According to r²SCAN+rVV10, RbH(100) with a Pt(100) overlayer has a closest atomic contact across the interface of 1.60 Å and an interfacial dipole energy of 5.37 eV. At the r²SCAN+rVV10 level, SrIn2P2(0001) with a Mg(0001) overlayer shows a closest atomic contact across the interface of 2.87 Å and an interfacial dipole energy of -0.468 eV. At the r²SCAN+rVV10 level, CaMnO3(010) with a Sb2Te(0001) overlayer shows a closest atomic contact across the interface of 1.97 Å and an interfacial dipole energy of -1.73 eV. At the r²SCAN+rVV10 level, tetragonal BaTiO3(110) with a LaZn5(10-10) overlayer shows a closest atomic contact across the interface of 2.44 Å and an interfacial dipole energy of -0.490 eV. According to r²SCAN+rVV10, CdZnTe2(112) [zincblende (110)] with a TaRu(101) overlayer has a closest atomic contact across the interface of 2.48 Å and an interfacial dipole energy of 0.807 eV. At the r²SCAN+rVV10 level, Ba2OTe(001) with a Ta6S(10-1) overlayer shows a closest atomic contact across the interface of 2.96 Å and an interfacial dipole energy of 1.61 eV. At the r²SCAN+rVV10 level, Fm-3m Pb(100) on P21/c As2S3(010) shows a closest atomic contact across the interface of 3.18 Å and an interfacial dipole energy of -0.517 eV. According to r²SCAN+rVV10, Fm-3m TaN(100) on R-3m CaCN2(11-20) has a closest atomic contact across the interface of 2.34 Å and an interfacial dipole energy of 1.40 eV.